Simulation summary

With hybrid DFT (HSE06), we obtain for CrHf2N4Ti2 (#8) a calculated energy band gap of 0.00 eV.
Calculations on a (101) film of TaCu (about 10 Å thick ({221} on the underlying cubic axes)) with hybrid DFT (HSE06) yield a calculated energy band gap of 0.00 eV.
Calculations on the (010) facet of Fe2Si4Zr3 (#12) (5.8 Å thin film) with HISS yield a calculated energy band gap of 0.00 eV.
Calculations on CeHg (Pm-3m) with DFT (r2SCAN) yield a calculated energy band gap of 0.00 eV.
Calculations on the (11-20) facet of HfP2Pd2 (#164) (5.8 Å thin film) with DFT (LDA) yield a calculated energy band gap of 0.00 eV.
With hybrid DFT (HSE06), we obtain for the (110) facet of Cs3FH2 (#139) (12.2 Å thin film) a calculated energy band gap of 3.08 eV.
With hybrid DFT (HSE06), we obtain for Cd3HgSSe3 (Amm2) a calculated energy band gap of 1.08 eV.
Calculations on a (001) film of MgY2Se3 (about 9 Å thick (on the ordered crystal's own axes)) with HISS yield a calculated energy band gap of 0.00 eV.
Calculations on the (101) facet of Cu4RhZn5 (#123) (11.6 Å thin film) with hybrid DFT (HSE06) yield a calculated energy band gap of 0.00 eV.
Calculations on CFe2ScSi (#63) with hybrid DFT (HSE06) yield a calculated energy band gap of 0.00 eV.
With DFT (r2SCAN), we obtain for the (110) surface of MgHgTe2 (I-42d) (6.8 Å film) a calculated energy band gap of 1.87 eV.
With PBEsol+DMFT, we obtain for the (110) facet of CrMn2Ni (#123) (6.1 Å thin film) a calculated energy band gap of 0.00 eV.